1. AcBiO4 (P21/c): r²SCAN Vzz(Bi) 14.6 ×10²¹ V/m², EFG asymmetry parameter η at the Bi site 0.53, Bi NQCC (absolute value) 149 MHz, highest pure quadrupole resonance frequency of bismuth 24.2 MHz, Vzz(Ac) 32.5 ×10²¹ V/m², EFG asymmetry parameter η at the Ac site 0.23
2. CsRb2Sn2F7 (C2/m): r²SCAN Vzz(Cs) 6.28 ×10²¹ V/m², EFG asymmetry parameter η at the Cs site 0.97, Cs NQCC (absolute value) 0.520 MHz, highest pure quadrupole resonance frequency of cesium 0.100 MHz, Vzz(Rb) 5.09 ×10²¹ V/m², EFG asymmetry parameter η at the Rb site 0.12
3. Ba2Pt4Ge3Sb (P-4m2): r²SCAN Vzz(Ba) 1.48 ×10²¹ V/m², EFG asymmetry parameter η at the Ba site 0.74, Ba NQCC (absolute value) 8.43 MHz, highest pure quadrupole resonance frequency of barium 4.58 MHz, Vzz(Sb) -18.3 ×10²¹ V/m², EFG asymmetry parameter η at the Sb site 0.00
4. YNb2Ge2 (I4/mmm): r²SCAN Vzz(Ge) 5.96 ×10²¹ V/m², EFG asymmetry parameter η at the Ge site 0.00, Ge NQCC (absolute value) 28.3 MHz, highest pure quadrupole resonance frequency of germanium 4.71 MHz
5. Y6IrSe3S2 (C2/m): r²SCAN Vzz(S) -0.34 ×10²¹ V/m², EFG asymmetry parameter η at the S site 0.39, S NQCC (absolute value) 0.571 MHz, highest pure quadrupole resonance frequency of sulfur 0.293 MHz
6. La2Ni3PdGa4 (P-4m2): r²SCAN Vzz(La) -2.50 ×10²¹ V/m², EFG asymmetry parameter η at the La site 0.90, La NQCC (absolute value) 12.5 MHz, highest pure quadrupole resonance frequency of lanthanum 2.43 MHz, Vzz(Pd) 9.10 ×10²¹ V/m², EFG asymmetry parameter η at the Pd site 0.00
7. ScBr3 (C2/m): r2SCAN+rVV10 Vzz(Sc) -0.071 ×10²¹ V/m², EFG asymmetry parameter η at the Sc site 0.27, Sc NQCC (absolute value) 0.377 MHz, highest pure quadrupole resonance frequency of scandium 0.080 MHz
8. CuMoTeO6 (P21212): r2SCAN+U+rVV10 Vzz(Cu) -20.9 ×10²¹ V/m², EFG asymmetry parameter η at the Cu site 0.05, Cu NQCC (absolute value) 111 MHz, highest pure quadrupole resonance frequency of copper 55.6 MHz, Vzz(Mo) -9.90 ×10²¹ V/m², EFG asymmetry parameter η at the Mo site 0.59
9. AlTeS2 (R-3m): r²SCAN Vzz(Al) 0.25 ×10²¹ V/m², EFG asymmetry parameter η at the Al site 0.00, Al NQCC (absolute value) 0.884 MHz, highest pure quadrupole resonance frequency of aluminum 0.265 MHz, Vzz(Te) 86.0 ×10²¹ V/m², EFG asymmetry parameter η at the Te site 0.00
10. Rb2SeI4 (I4/mmm): r2SCAN+rVV10 Vzz(Rb) -0.47 ×10²¹ V/m², EFG asymmetry parameter η at the Rb site 0.00, Rb NQCC (absolute value) 1.53 MHz, highest pure quadrupole resonance frequency of rubidium 0.765 MHz, Vzz(Se) -89.7 ×10²¹ V/m², EFG asymmetry parameter η at the Se site 0.00
11. Sc3NiPd2 (P4/mmm): r²SCAN Vzz(Ni) 0.70 ×10²¹ V/m², EFG asymmetry parameter η at the Ni site 0.00, Ni NQCC (absolute value) 2.75 MHz, highest pure quadrupole resonance frequency of nickel 1.38 MHz, Vzz(Pd) -0.66 ×10²¹ V/m², EFG asymmetry parameter η at the Pd site 0.00
12. Sr2IrIn6 (P-3m1): r²SCAN Vzz(Sr) 0.97 ×10²¹ V/m², EFG asymmetry parameter η at the Sr site 0.00, Sr NQCC (absolute value) 7.15 MHz, highest pure quadrupole resonance frequency of strontium 1.19 MHz, Vzz(In) -12.6 ×10²¹ V/m², EFG asymmetry parameter η at the In site 0.04
13. MgIn3Bi (P-1): r2SCAN+rVV10 Vzz(Mg) -0.32 ×10²¹ V/m², EFG asymmetry parameter η at the Mg site 0.90, Mg NQCC (absolute value) 1.53 MHz, highest pure quadrupole resonance frequency of magnesium 0.412 MHz, Vzz(Bi) 31.5 ×10²¹ V/m², EFG asymmetry parameter η at the Bi site 0.11
14. Y3Ir2PtIn2Sn (Amm2): r²SCAN Vzz(In) 3.54 ×10²¹ V/m², EFG asymmetry parameter η at the In site 0.29, In NQCC (absolute value) 66.1 MHz, highest pure quadrupole resonance frequency of indium 10.9 MHz, Vzz(Sn) -7.83 ×10²¹ V/m², EFG asymmetry parameter η at the Sn site 0.72
15. BaIr2Sn2 (I4/mmm): r²SCAN Vzz(Ba) -11.5 ×10²¹ V/m², EFG asymmetry parameter η at the Ba site 0.00, Ba NQCC (absolute value) 65.7 MHz, highest pure quadrupole resonance frequency of barium 32.9 MHz, Vzz(Sn) 9.23 ×10²¹ V/m², EFG asymmetry parameter η at the Sn site 0.00
16. Sc2Ru3Al2 (C2/m): r²SCAN Vzz(Sc) 2.57 ×10²¹ V/m², EFG asymmetry parameter η at the Sc site 0.53, Sc NQCC (absolute value) 13.7 MHz, highest pure quadrupole resonance frequency of scandium 2.84 MHz, Vzz(Al) -1.21 ×10²¹ V/m², EFG asymmetry parameter η at the Al site 0.24
17. LaAu2ZnAl2 (P-3m1): r²SCAN Vzz(La) -2.84 ×10²¹ V/m², EFG asymmetry parameter η at the La site 0.00, La NQCC (absolute value) 14.2 MHz, highest pure quadrupole resonance frequency of lanthanum 3.04 MHz, Vzz(Zn) -0.51 ×10²¹ V/m², EFG asymmetry parameter η at the Zn site 0.00
18. SrNiPdSi2 (I-4m2): r²SCAN Vzz(Si) 2.62 ×10²¹ V/m², EFG asymmetry parameter η at the Si site 0.19
19. ZrTaSi2As2 (P4mm): r²SCAN Vzz(Zr) 0.53 ×10²¹ V/m², EFG asymmetry parameter η at the Zr site 0.00, Zr NQCC (absolute value) 2.25 MHz, highest pure quadrupole resonance frequency of zirconium 0.674 MHz, Vzz(Ta) -12.8 ×10²¹ V/m², EFG asymmetry parameter η at the Ta site 0.00
20. AgPdO(AsO4) (C2/c): r²SCAN Vzz(Ag) 7.80 ×10²¹ V/m², EFG asymmetry parameter η at the Ag site 0.25, Vzz(As) 1.30 ×10²¹ V/m², EFG asymmetry parameter η at the As site 0.76, As NQCC (absolute value) 9.74 MHz, highest pure quadrupole resonance frequency of arsenic 5.32 MHz
21. Sr2YTcO6 (P21/c): r²SCAN Vzz(Tc) -10.2 ×10²¹ V/m², EFG asymmetry parameter η at the Tc site 0.12, Tc NQCC (absolute value) 31.9 MHz, highest pure quadrupole resonance frequency of technetium 5.30 MHz
22. Cs2TlMg2F7 (I4/mmm): r²SCAN Vzz(Mg) -0.96 ×10²¹ V/m², EFG asymmetry parameter η at the Mg site 0.00, Mg NQCC (absolute value) 4.62 MHz, highest pure quadrupole resonance frequency of magnesium 1.39 MHz
23. Tl2MgF4 (I4/mmm): r²SCAN Vzz(Tl) 3.58 ×10²¹ V/m², EFG asymmetry parameter η at the Tl site 0.00, Vzz(Mg) -0.71 ×10²¹ V/m², EFG asymmetry parameter η at the Mg site 0.00, Mg NQCC (absolute value) 3.39 MHz, highest pure quadrupole resonance frequency of magnesium 1.02 MHz
24. Cu3Se2Br (Cc): r²SCAN Vzz(Br) -2.81 ×10²¹ V/m², EFG asymmetry parameter η at the Br site 0.24, Br NQCC (absolute value) 21.0 MHz, highest pure quadrupole resonance frequency of bromine 10.6 MHz